In-Ga-Zn oxide (amorphous, 3:1:1 metal atomic ratio), O atom (bonded to 2 In and 1 Ga; 3.28 Å from the defect) at an O vacancy with one H 4.0 Å away (charge -1; as H on metal; the missing O was bonded to 2 In and 2 Zn; the metals nearest to the vacant site are Ga at 1.6 Å, In at 1.6 Å, Zn at 2.1 Å, Ga at 3.2 Å and Zn at 3.4 Å)
functional: DFT-r2SCAN
remark: such values missed their lab check; a learned potential made the glass; it may ionize in a larger cell; metals trap two of the electrons, and in HSE06 such forms are almost never as stable as charge +1
nuclear quadrupole coupling constant C_Q of ¹⁷O: 2.21 MHz
η (EFG): 0.17

a-GaZnO (Ga:Zn = 1:2), O atom (neighbours Ga at 1.80 Å (which has 4 O), Zn at 1.88 Å (4 O), Zn at 1.93 Å (5 O)), defect-free, quenched sample 2, 1 eV broadening, energy scale calibrated to ZnO's measured peak
functional: r2SCAN with a full core hole
remark: such values missed their lab check; a learned potential made the glass
photon energy at which the O K-edge absorption cross section first reaches 0.25 Mb: 532.42 eV
center of gravity of the O K-edge absorption from 528 to 548 eV: 538.87 eV
O K-edge XAS peak position (1st of 4 peaks): 534.4 eV
hν at the 2nd of 4 O K-edge absorption maxima: 536.8 eV
position of the 3rd of 4 oxygen K-edge X-ray absorption peaks: 538.8 eV
location of the 4th of 4 maxima in the O K-edge absorption cross-section: 542.1 eV

V_O defect in the vicinity of the interface between Al2O3 and the In-terminated (001) surface of InP, 5.8 Å into the amorphous Al2O3 from interface 1, the upper cation-terminated (001) face of InP against Al2O3, at a site bonded to 3 Al, Fermi level at the VBM of InP, against O2 molecules
functional: HISS
remark: one site in one model; a nearby site is lower; a lower state of another sort isn't counted; not converged with the cell's size; a lower structure may be missing; not checked against measurements
formation energy for a defect charge of +2: 1.93 eV

Ga on Hf's site near the interface of amorphous HfO2 on amorphous InGaZn4O7, 2.1 Å into the amorphous HfO2 from interface 2, at a site bonded to 8 O
functional: DFT-HSE06
remark: one site in one model; involves a charge at which the stack's own anions bond to each other; this method missed its lab check
Fermi level above the amorphous HfO2 VBM at which charge states +1 and -1 have equal formation energy: 1.83 eV
trap level (+1/-1) below E_C of a-HfO2: 3.72 eV